Calculated properties

According to r²SCAN + spin-orbit coupling, p-type carriers in Ga3CuAs2Te2 (P-4m2, tetragonal) (remark: The undoped crystal's own electrons and holes change the coefficient by 10 μV/K or more up to 10¹⁹ per cm³ at 600 K and up to 10¹⁹ at 900 K, and the second set's often at heavier doping and lower temperature too. Those values, of which some even have their sign reversed, hang on the gap, and on giving electrons and holes the same relaxation time. r2SCAN usually makes a gap too narrow. HSE06 gives these bands a gap of 0.80 eV) has a thermoelectric power at 600 K and a carrier density of 1e+18 cm⁻³ of 63 μV K⁻¹, a thermoelectric power at 600 K and a carrier density of 1e+19 cm⁻³ of 346 μV K⁻¹, a thermoelectric power at 600 K and a carrier density of 1e+20 cm⁻³ of 203 μV K⁻¹ and a thermoelectric power at 600 K and a carrier density of 1e+21 cm⁻³ of 98 μV K⁻¹.